We ran a mean-field microkinetic model on rev-vdW-DF2 (worse than guessing on published processes) on thermal ALD of Ir on Ir(211) from Ir(MeCp)(chd), then H2O (doses: 10 Pa for 2 s then 100 Pa for 10 s, with 5 s purges, chd: 1,3-cyclohexadiene) (remark: this model missed its lab check; every site acts as a step edge in the model; the precursor already loosens a ligand as it lands; the model has no sink for the precursor's carbon, so any that stays limits growth; by-products leave only because the model's crowding weakens their binding; self-limited growth; growth that counts as self-limited may still rise with the dose) and found that its net Ir atom uptake per ALD cycle at 300 °C is 16 atoms/nm² and its net Ir atom uptake per ALD cycle at 400 °C is 29 atoms/nm².